| compound | case | method | remark | binding energy (positive if bound) relative to 2 separate atoms of interstitial H 5.1 Å into the GaN (Fermi level at the VBM of GaN) [eV] |
|---|---|---|---|---|
| Ga vacancy with 2 extra H atoms near the Al₂O₃/GaN(0001) interface | Al₂O₃/GaN interface 1, gallium-polar (0001) orientation of the GaN, 3.4 Å into the GaN | HSE06 | one site in one model; the defect moves or rebonds away from this site; includes a wider rearrangement of the stack; an unsure charge correction; not checked against measurements | 1.95 |